LaYGa2O6 (I-42m, tetragonal) by DFT-PBEsol => effective mass of electrons 0.77 mₑ
WMoS4 (Pmmn) by PBE+D3(BJ) (remark: doubtful) => effective mass of electrons 0.67 mₑ
ZrNBr (Pmmn, orthorhombic), two-dimensional structure, 3L by r2SCAN+D3(BJ) => effective mass of electrons 0.34 mₑ
Cd3Zn3Se3TeS2 (Cm, monoclinic) by DFT-PBEsol => effective mass of electrons 0.09 mₑ
Hf2TiSiO8 (Imm2, orthorhombic) by r2SCAN+rVV10 => effective mass of electrons 1.51 mₑ
HfGeSi4N8 (Pm, monoclinic) by r2SCAN+D3(BJ)-ATM (remark: doubtful) => effective mass of electrons 0.99 mₑ
Sr2ZrPbO6 (Fm-3m, cubic) by TASK => effective mass of electrons 0.36 mₑ
ordered Si0.5Ge1.5N2O (P1, triclinic) by DFT (LDA) => effective mass of electrons 0.41 mₑ